Simulation summary

We ran r2SCAN+rVV10 on 1L MoSSe (S side down) in contact with Ti₃C₂Cl₂ and found that its W_ad (unrelaxed) is 0.289 J m⁻², its interfacial spacing is 3.25 Å, its work function Φ of the contact is 4.53 eV and its E_vac(with sheet) − E_vac(without sheet) is -0.520 eV.
We ran r2SCAN+rVV10 on 1L ZrNCl in contact with IrO₂(110) and found that its W_ad (unrelaxed) is 0.348 J m⁻², its interfacial spacing is 2.31 Å, its work function Φ of the contact is 5.99 eV and its E_vac(with sheet) − E_vac(without sheet) is -0.225 eV.